Q: What does LDA give for Ag3TaSSe3 (R3m, rhombohedral)?
A: The calculated VBM–CBM gap is 1.27 eV.

Task: estimate the AM05 result for Cs2RhI5 (P4/mmm, tetragonal).
Answer: calculated VBM–CBM gap 0.00 eV

Q: What does r2SCAN+D3(BJ) give for bismuth monotelluride (BiTe) (P6_3/mmc, hexagonal)?
A: The calculated VBM–CBM gap is 0.00 eV.

Task: estimate the PBEsol result for ordered Cs2Rb0.5K0.5Sb (P-62m, hexagonal) (lattice fixed to that of Cs4RbKBi2).
Answer: calculated VBM–CBM gap 0.17 eV

Task: estimate the HSE06 result for ordered Cu2Zn0.5Hg0.5GeSSe3 (Cm, monoclinic) ((001) in-plane biaxial strain of +1.5%).
Answer: calculated VBM–CBM gap 0.76 eV

Q: What does HSE06 give for K2TiN2 (P-3m1) (-2.4% biaxial strain in the (0001) plane)?
A: The calculated VBM–CBM gap is 0.00 eV.

Q: What does HSE06 give for ordered Ta0.5Nb0.5As0.5P0.5 (Cm, monoclinic) ([100], [010] shear strain component = +4.5%)?
A: The calculated VBM–CBM gap is 0.00 eV.

Task: estimate the HSEsol result for Ca2Ir3Sn (R-3m, rhombohedral).
Answer: calculated VBM–CBM gap 0.00 eV